DFT results

[DFT-HSE06] Cd3Mg2S3Te2 in R3m, rhombohedral, -1.6% uniaxial strain along [11-20]: theoretical bandgap = 0.94 eV
[DFT-PBEsol] Ru5CoTa2 in I4/mmm, tetragonal, at 1.5 GPa: theoretical bandgap = 0.00 eV